At the PBE level, Cu3Au-type Ag3Au shows an isotropic aggregate V_S of 1.526 km/s, a Debye temperature from elastic constants of 196.3 K and a Γ-point frequency of the computational cell's topmost phonon branch of 164.3 cm^-1.